Computed values

| formula | space group | theory | net magnetization [Bohr magnetons per atom] |
|---|---|---|---|
| Zr2SnH4 | I4/mcm | r2SCAN meta-GGA | 0.00 |
| LiLuCl4 | P2/c | r2SCAN+D4 | 0.00 |
| Ba3In2Ge2 | Immm | r2SCAN meta-GGA | 0.00 |
| HgCrF8 | P-1 | r2SCAN+rVV10 | 0.00 |
| CaGa2Br4 | Cmmm | r2SCAN+D3 | 0.00 |
| Th2SnTe | Fm-3m | r2SCAN meta-GGA | 0.36 |
| CaCd2Ge2 | I4/mmm | r2SCAN+rVV10 | 0.00 |
| ZnTe | P42/mnm | r2SCAN+rVV10 | 0.00 |
| LiRuRhGe | F-43m | r2SCAN meta-GGA | 0.00 |
| KAsH2 | Cm | r2SCAN+rVV10 | 0.00 |
| TiTa6W | R3m | GGA-PBE | 0.00 |
| BaIn4I6 | C2/m | r2SCAN+rVV10 | 0.00 |